Computed values

formula	system	method	remark	net Bader charge of the oxygen atom in the ground state [e]	net Bader charge of the core-ionized oxygen atom, core-hole charge included [e]	screening electrons gained by the adsorbate with the core hole (Bader count, which overstates charge transfer)
α-cristobalite SiO2(101) with 4.9 single silanols per nm²	O atom (in Cl3HHfInO2; bonded to H and In; accepting an H bond from O) of the adsorbed product of the step In-O-H* + HfCl4 → In-O-HfCl3* + HCl (earlier: InMe3 binds at O-H and loses Me as CH4, then H2O replaces the grafted group's Me with OH, releasing CH4 (twice)), coverage 0.61 per nm²	r2SCAN on r2SCAN+rVV10 geometries	the product may have lower forms	-1.25	-0.74	0.18